Computed values

When O_i-V_Si in diamond cubic Si in Fd-3m, #227 (charge +1, spin 1/2, about C2v symmetry, nucleus: Si with 4 Si at 2.36 to 2.37 Å, 5.76 Å from the atom with the most spin, mean of 2 alike) is calculated with HSE06, the net unpaired spin inside the atomic Voronoi polyhedron is 0.004 electrons and the integrated s spin density inside the atomic PAW sphere is 0.001 electrons.
We ran PBEsol on HSE06 geometries on H_i-Al_Si in 4H-SiC in P6_3mc, #186 (4H polytype, charge -1, spin 1/2, on the quasi-cubic site of Si, about Cs symmetry, nucleus: Si with 4 C at 1.85 to 1.90 Å, 3.89 Å from the atom with the most spin, mean of 2 alike) (remark: this charge is never the stable one) and found that its net unpaired spin inside the atomic Voronoi polyhedron is 0.022 electrons.
We ran PBEsol on HSE06 geometries on As on O's site in monoclinic HfO2 in P21/c (charge +2, spin 1/2, on the O site with 3 Hf at a mean 2.08 Å, about C1 symmetry, nucleus: Hf with 6 O at 2.04 to 2.19 Å and 1 As at 2.56 Å, 2.56 Å from the atom with the most spin) (remark: this charge is never the stable one) and found that its net unpaired spin inside the atomic Voronoi polyhedron is 0.055 electrons.
When the point defect P_N in β-Si3N4 (charge -1, spin 1/2, on the N site with 3 Si at a mean 1.74 Å, about C1 symmetry, nucleus: N with 3 Si at 1.70 to 1.75 Å, 1.75 Å from the atom with the most spin) is calculated with r2SCAN on HSE06 geometries (remark: this charge is never the stable one), the net unpaired spin inside the atomic Voronoi polyhedron is 0.095 electrons.
We ran PBEsol on HSE06 geometries on C on O's site next to a vacancy of O in HfZrO4 in Pc (polar orthorhombic phase, Hf and Zr in alternate (001) planes, charge -1, spin 1/2, on the O site with 1 Hf and 2 Zr at a mean 2.11 Å and the O site with 2 Hf and 2 Zr at a mean 2.19 Å, about C1 symmetry, nucleus: Hf with 6 O at 2.09 to 2.29 Å and 1 C at 2.15 Å, 6.14 Å from the atom with the most spin) (remark: this charge is never the stable one) and found that its net unpaired spin inside the atomic Voronoi polyhedron is 0.019 electrons.
We ran HSE06 on interstitial N in α-quartz SiO2 in P3221 (charge 0, spin 1/2, about C1 symmetry, nucleus: Si with 3 O at 1.60 Å and 1 N at 1.74 Å, 2.56 Å from the atom with the most spin) and found that its net unpaired spin inside the atomic Voronoi polyhedron is 0.009 electrons, its integrated s spin density inside the atomic PAW sphere is -0.002 electrons, its spin-up minus spin-down p occupation in the atom's PAW sphere is -0.001 electrons and its d-projected spin magnetization within the atom's PAW sphere is 0.005 electrons.